Calculated properties

Within GGA-PBEsol, NiPd3Zn4As4 [P-43m] (remark: doubtful) is found to have an enthalpy of mixing ΔH_mix from the F-43m end members NiZnAs and PdZnAs of -4.755 meV/atom.